{"compound": "low-density amorphous structure of InGaZnO4 at 5.24 grams per cubic centimetre", "system": "Ga atom (bonded to 4 O at 1.80 to 1.92 Å), quenched sample no. 8, free of defects", "method": "LAK on r2SCAN geometries", "remark": "such values missed their lab check; a learned potential made the glass", "quadrupole coupling C_Q of ⁷¹Ga [MHz]": -18.6}